DFT results

CaMgZnAs₂ (space group P3m1), temperature: 300
functional: Boltzmann equation in r2SCAN+rVV10
mean lattice thermal conductivity at 300 K by the Boltzmann equation in r2SCAN: 4.81 W/(m K)
lattice thermal conductivity in its worst direction at 300 K by the Boltzmann equation in r2SCAN: 3.74 W/(m K)
ratio of the best direction's lattice thermal conductivity to the worst's at 300 K by the Boltzmann equation in r2SCAN: 1.43
mean width of the phonons, as a share of their frequency, at 300 K by the Boltzmann equation in r2SCAN: 1.17 %
share of the lattice thermal conductivity that is tunnelling between modes at 300 K by the Boltzmann equation in r2SCAN: 2.10 %